{"compound": "corundum (Al2O3)", "system": "C atom occupying an Al lattice site next to a Zn atom occupying an Al lattice site (C_Al–Zn_Al), charge +2, spin 1, about C1 symmetry, nucleus: O with 3 Al at 1.79 to 1.88 Å, 2.51 Å from the atom with the most spin", "method": "HSE06 hybrid DFT", "p contribution to the site's PAW-sphere spin magnetisation [electrons]": 0.061}
{"compound": "wurtzite AlN", "space_group": "P63mc", "system": "B on Al's site next to Ge on Al's site, charge 0, spin 1/2, about C1 symmetry, nucleus: N with 3 Al at 1.85 to 1.89 Å and 1 Ge at 2.03 Å, 2.03 Å from the atom with the most spin", "method": "HSE06 hybrid DFT", "remark": "this charge is never the stable one", "p contribution to the site's PAW-sphere spin magnetisation [electrons]": 0.104}